First-principles data

compound  space group  system  functional  result
MoMn2N  No. 160  +2% biaxial strain in the (11-20) plane  CHGNet 0.3.0 (machine-learned potential)  E_strain 5.537 meV per atom; mean in-plane stress σ∥ (positive = tensile) 4.214 GPa
CuPtF4  No. 71  -  SevenNet-0 (machine-learned potential)  heat of formation -1.19 eV per atom